Calculated properties

- IrSi (P213): r²SCAN shear modulus 95.1 GPa, Young's modulus 255 GPa
- SrTiB2O6 (R-3): r²SCAN shear modulus 54 GPa, Young's modulus 141 GPa
- PdMo2B3 (Cmcm): r²SCAN shear modulus 141 GPa, Young's modulus 364 GPa
- SnRu2U2 (P4/mbm): r²SCAN shear modulus 32 GPa, Young's modulus 88 GPa
- BaGa2Se4 (Cccm): r2SCAN+rVV10 shear modulus 18 GPa, Young's modulus 46 GPa
- ReAgS4 (I222): r2SCAN+rVV10 shear modulus 11 GPa, Young's modulus 29 GPa
- FeMoB3 (Cmcm): r²SCAN shear modulus 188 GPa, Young's modulus 463 GPa
- WNb3 (Pm-3n): PBE shear modulus 17 GPa, Young's modulus 48 GPa
- ScPb2TlS4 (Cmmm): r2SCAN+rVV10 shear modulus 33 GPa, Young's modulus 84 GPa
- MgNiSi2 (Cmcm): r²SCAN shear modulus 56 GPa, Young's modulus 143 GPa
- RhCoLiSb (P4/nmm): r²SCAN shear modulus 73 GPa, Young's modulus 185 GPa
- Rh2LiO4 (Fd-3m): r²SCAN shear modulus 21 GPa, Young's modulus 59 GPa
- GaMn3Ti2 (C2/m): r²SCAN shear modulus 82.6 GPa, Young's modulus 190 GPa
- MoTi2Li2OF14 (I41/a): r2SCAN+rVV10 shear modulus 19 GPa, Young's modulus 48 GPa
- AlMgSi (Pnma): r²SCAN shear modulus 36 GPa, Young's modulus 94 GPa
- EuRhH2 (P4/mmm): r²SCAN shear modulus 35 GPa, Young's modulus 94 GPa